DFT results

Within PBEsol, hexagonal ScCd$_3$ (P6$_3$/mmc) (r2SCAN structure) is found to have a product ρλ of resistivity and mean free path (constant mean free path, along a) of 14.6 ×10⁻¹⁶ Ω m², a product ρλ of resistivity and mean free path (constant mean free path, along c) of 13.1 ×10⁻¹⁶ Ω m² and a product ρλ of resistivity and mean free path (constant mean free path, from the conductivity's mean over directions) of 14.0 ×10⁻¹⁶ Ω m². Within LAK, C15 HfNi2 (Fd-3m) (r2SCAN structure) is found to have a product ρλ of resistivity and mean free path (constant mean free path) of 18.1 ×10⁻¹⁶ Ω m². Within r2SCAN, C14 Laves phase Li2Ca (P63/mmc) (r2SCAN structure) is found to have a product ρλ of resistivity and mean free path (constant mean free path, along a) of 12.1 ×10⁻¹⁶ Ω m², a product ρλ of resistivity and mean free path (constant mean free path, along c) of 17.8 ×10⁻¹⁶ Ω m² and a product ρλ of resistivity and mean free path (constant mean free path, from the conductivity's mean over directions) of 13.6 ×10⁻¹⁶ Ω m². cubic Y$_6$Pt$_{13}$Al$_4$ (Im$\bar{3}$m) (r2SCAN structure) was studied in r2SCAN, where its product ρλ of resistivity and mean free path (constant mean free path) equals 29.2 ×10⁻¹⁶ Ω m². Within TASK, CrB-type ZrAl (Cmcm) (remark: not checked against measurements) is found to have a product ρλ of resistivity and mean free path (constant mean free path, along a) of 7.36 ×10⁻¹⁶ Ω m², a product ρλ of resistivity and mean free path (constant mean free path, along b) of 22.3 ×10⁻¹⁶ Ω m², a product ρλ of resistivity and mean free path (constant mean free path, along c) of 21.3 ×10⁻¹⁶ Ω m² and a product ρλ of resistivity and mean free path (constant mean free path, averaged over directions) of 13.2 ×10⁻¹⁶ Ω m². YPdGa (Pnma) (r2SCAN structure, axes b < a < c) was studied in HSE06, where its product ρλ of resistivity and mean free path (constant mean free path, along a) equals 13.5 ×10⁻¹⁶ Ω m², its product ρλ of resistivity and mean free path (constant mean free path, along b) equals 14.1 ×10⁻¹⁶ Ω m², its product ρλ of resistivity and mean free path (constant mean free path, along c) equals 25.8 ×10⁻¹⁶ Ω m² and its product ρλ of resistivity and mean free path (constant mean free path, from the conductivity's mean over directions) equals 16.3 ×10⁻¹⁶ Ω m². Within RPBE, B2 MgAg (remark: not checked against measurements) is found to have a product ρλ of resistivity and mean free path (constant mean free path) of 9.48 ×10⁻¹⁶ Ω m². Within LAK, LiPd2Tl (I4/mmm) (r2SCAN structure) is found to have a product ρλ of resistivity and mean free path (constant mean free path, along a) of 17.3 ×10⁻¹⁶ Ω m², a product ρλ of resistivity and mean free path (constant mean free path, along c) of 7.81 ×10⁻¹⁶ Ω m² and a product ρλ of resistivity and mean free path (constant mean free path, from the conductivity's mean over directions) of 12.3 ×10⁻¹⁶ Ω m².